Computed values

When hexagonal ReNbTe<sub>4</sub> (space group #187) is calculated with rev-vdW-DF2, the DOS near E<sub>F</sub> (about ±0.2 eV) is 0.820 states/eV per atom.
When LiIn2Sn (space group Fm-3m) is calculated with DFT (PBEsol), the crystal density is 6.111 g/cc, the mean nearest-neighbour distance is 3.153 Å, the cell parameter a is 7.282 Å and the average distance from the In site to its 8 nearest neighbors is 3.153 Å.
We ran PET-MAD-S 1.6 (machine-learned potential) on a sheet of NiO2 (+3% biaxial strain in its plane) (remark: without LO-TO splitting) and found that its top zone-centre optical mode is 639 1/cm.
We ran Stillinger-Weber (force field) on a sheet of WSe2 (-0.5% biaxial strain in its plane) and found that its elastic strain energy is 0.761 meV per atom and its average in-plane stress (tensile positive) is -0.791 N/m.